| compound | system | functional | remark | ε(+2/0) − E_VBM, InAs [eV] | ε(+1/0) − E_VBM, InAs [eV] |
|---|---|---|---|---|---|
| an In dangling bond (backed by two As and two O) with Si in place of the In near the interface of Al2O3 on In-terminated InAs(001) | 1.0 Å into the InAs from interface 1, the upper cation-terminated (001) face of InAs against Al2O3 | hybrid DFT (HSE06) | one site in one model; one charge is only metastable; the defect moves or rebonds away from this site; this method missed its lab check | 0.90 | 0.71 |